DFT results

| Compound | Symmetry | Case | Method | Remark | Result |
|---|---|---|---|---|---|
| Ru3PtGa4 | R-3m | (10-10) surface, 3.7 Å film | HSE06 | - | density of states within about 0.2 eV of the Fermi level 0.273 states/eV per atom |
| La5GaTe8 | I-4 | neutral vacant La site (Vac_{La}) (site 1 of 2), 28-atom cell, from the pure elements | MACE-MPA-0 (machine-learned potential) | doubtful | defect formation energy 4.27 eV |
| In3P2As | P-4m2 | In-site Ga (Ga_{In}) (site 2 of 3), 1 in 24 | HSE06 | - | theoretical widest gap near the Fermi level 1.007 eV; theoretical gap between filled and empty levels 1.007 eV |
| MgYSc4(1 0 1) | P4/mmm | 9.6 Å film | PET-OMat-S (machine-learned potential) | - | surface energy 1.04 J/m2 |
| Ti4TaGe3 | C2/c | Al substituting for Ge (next to 2 Ge and 8 Ti), 1 in 12 | HSE06 | - | substitution energy 0.84 eV |
| Zr2TiNi9 | P4/mmm | neutral Zr vacancy, 48-atom cell | r2SCAN+rVV10 | doubtful: the average over energy may be far from the value at the Fermi level itself, and can even change the other way | density of states within about 0.4 eV of the Fermi level 0.608 states/eV per atom |
| Pb3CdSSe3 | Imm2 | - | optB88-vdW | - | mean electron mass 0.43 m_e |
| V13W3 | Amm2 | Nb substituting for W (next to 12 V and 2 W), 1 in 6 | r2SCAN+SOC | - | substitution energy 0.42 eV |